Simulation summary

compound & space group & system & theory & remark & energy of substitution [eV] \\
\hline
cuprite dicopper oxide & - & Cr$_\text{Cu}$, site fraction 1/16 & r2SCAN meta-GGA & - & -0.4 \\
GaNi$_{14}$Ta & P4/mmm, tetragonal & Pd$_\text{Ni}$ (site 1 of 5), site fraction 1/28 & GGA-PBEsol & - & 0.2 \\
In$_3$Te$_4$ & R-3m, rhombohedral & Mg$_\text{In}$ (site 2 of 2), site fraction 1/12 & r2SCAN meta-GGA & doubtful: it includes the strain energy of another functional's geometry & -0.9 \\
HfMoSi & P31m, trigonal & W$_\text{Mo}$, site fraction 1/9 & vdW-DF & doubtful: it includes the strain energy of another functional's geometry & 0.3 \\
L12 Au$_3$Cu & - & Ni$_\text{Au}$, site fraction 1/24 & r2SCAN+rVV10 & - & 0.2 \\
FeIrSi$_2$Y & I-4m2, tetragonal & Al$_\text{Fe}$, site fraction 1/5 & SCAN+rVV10 & doubtful: it includes the strain energy of another functional's geometry & 0.2 \\
Bi$_2$RuSc$_3$Y$_3$ & P31m, trigonal & Cd$_\text{Bi}$, site fraction 1/6 & HSE06 hybrid DFT & - & 1.9 \\
Ga5AlSb6 & Pmm2 & Si substituting for Al, 1 in 4 & r2SCAN+SOC & doubtful: it includes the strain energy of another functional's geometry & 1.5 \\
Mo$_7$W & R-3m, rhombohedral & Mn$_\text{Mo}$ (site 1 of 3), site fraction 1/28 & AM05 & doubtful: it includes the strain energy of another functional's geometry & 0.6 \\
GeSi$_4$Sn$_3$ & Pmm2, orthorhombic & Co$_\text{Si}$ (site 3 of 3), site fraction 1/16 & optPBE-vdW & doubtful: it includes the strain energy of another functional's geometry & 0.5 \\
Ge$_6$Se$_7$Sn$_2$Te & Cm, monoclinic & Al$_\text{Ge}$ (site 1 of 5), site fraction 1/12 & r2SCAN+rVV10 & - & -0.3 \\
D0c AlPt$_3$ & - & Ga$_\text{Al}$, site fraction 1/8 & HSE06 hybrid DFT & - & 1.0 \\
titanium aluminium carbide 312 MAX phase & - & Ni$_\text{Al}$, site fraction 1/8 & r2SCAN+rVV10 & - & 1.6 \\
GaPt$_{12}$Sn$_3$ & P4/mmm, tetragonal & Au$_\text{Pt}$ (site 2 of 5), site fraction 1/24 & PET-OMAD-S (machine-learned potential) & - & 0.7 \\
C$_7$Hf$_5$Ta$_2$ & C2/m, monoclinic & N$_\text{C}$ (site 4 of 4), site fraction 1/21 & GGA-PBEsol & - & -2.0 \\
FeGaGe & Fddd, orthorhombic & Al$_\text{Ge}$, site fraction 1/12 & r2SCAN meta-GGA & doubtful & -0.5 \\
LaMgNO & Pmc2$_1$, orthorhombic & Au$_\text{Mg}$, site fraction 1/8 & PBEsol+D3 & doubtful: it includes the strain energy of another functional's geometry & 3.2 \\
weberite-type Na$_2$O$_7$Te$_2$ & - & Ag$_\text{Na}$ (site 1 of 2), site fraction 1/8 & GGA-PBEsol & - & 3.4 \\
Ge$_4$Hf$_2$Ta$_3$ & P2$_1$/c, monoclinic & Sb$_\text{Ge}$ (next to 1 Ge, 4 Hf and 4 Ta), site fraction 1/16 & GGA-PBEsol & - & 1.5 \\
Cd$_6$Se$_5$Te & Pm, monoclinic & Zn$_\text{Cd}$ (site 5 of 6), site fraction 1/12 & GGA-PBEsol & - & -0.1 \\
Cu2CoSnSe4 & I-42m & Ge substituting for Sn, 1 in 4 & r2SCAN meta-GGA & - & 0.4 \\
nickel(II) aluminate & I4$_1$/amd, tetragonal & Au$_\text{Ni}$, site fraction 1/4 & GGA-PBEsol & - & 2.7 \\
D022 InPd$_3$ & - & Ni$_\text{In}$, site fraction 1/8 & GGA-PBEsol & doubtful & 2.4 \\
Ta2O5 & Cmmm & Ce substituting for Ta, 1 in 12 & r2SCAN+D3(BJ) & doubtful: it includes the strain energy of another functional's geometry & 2.2 \\
MgRhSb & F-43m, cubic & Sn$_\text{Mg}$, site fraction 1/8 & r2SCAN meta-GGA & - & 0.4 \\
Pb$_4$Se$_5$Sn$_2$Te & P3m1, trigonal & Sb$_\text{Pb}$ (site 1 of 4), site fraction 1/12 & DFT-LDA & doubtful: it includes the strain energy of another functional's geometry & 1.1 \\
fcc elemental iron & - & Al$_\text{Fe}$, site fraction 1/27 & r2SCAN+rVV10 & - & -0.8 \\
Ge$_2$Si$_3$Sn & Cm, monoclinic & Mg$_\text{Sn}$ (next to 4 Ge), site fraction 1/6 & PET-OMAD-S (machine-learned potential) & - & 0.7 \\
stannite CdCu$_2$SiTe$_4$ & I-42m, tetragonal & Pd$_\text{Cd}$, site fraction 1/4 & PET-OMat-S (machine-learned potential) & - & 0.6 \\
L12 Pt$_3$Ti & Pm-3m, cubic & Rh$_\text{Pt}$, site fraction 1/24 & GGA-PBEsol & - & -0.1 \\
Cu2SiSe4 & I-42m & Br substituting for Se, 1 in 20 & PET-OMat-S (machine-learned potential) & - & -0.5 \\
Pt$_5$SbSn & P4/mmm, tetragonal & Si$_\text{Sb}$, site fraction 1/4 & GGA-PBEsol & - & -1.0 \\